Computed values

crystal; space group; method; remark; cell volume per atom [Å³ per atom]
ScInO; No. 166; MACE-MPA-0 (machine-learned potential); -; 18.6
Nb₅WPtAl; No. 25; DFT-PBEsol; -; 16.6
CaPb₄Te₅; No. 87; hybrid DFT (HSE06); -; 34.3
ScNiPt₃Au; No. 160; r2SCAN+rVV10; -; 15.8
Pt₂Co₃Ru₃Al₈; No. 139; DFT-PBEsol; -; 12.7
BaN₃Cl; No. 11; DFT-PBEsol; -; 18.7
MnCu₃Al₄; No. 123; DFT (r2SCAN); -; 13.1
Ag₂HgSiSe₄; No. 121; DFT-PBEsol; -; 25.1
AlGa₂Se₃; No. 2; HSE06+D3(BJ); -; 23.7
Y₉Zn₂Ga; No. 65; hybrid DFT (HSE06); -; 28.7
VCo₂Ni₃; No. 8; DFT (r2SCAN); doubtful; 10.9
Li₂AgAsSe₄; No. 121; hybrid DFT (HSE06); -; 24.3